Q: What does DFT-LDA give for tetragonal Rh₂CoSb(100) (thickness t = 5.9 Å) (remark: doubtful: it includes the strain energy of another functional's geometry)?
A: The surface energy is 2.1 J/m2.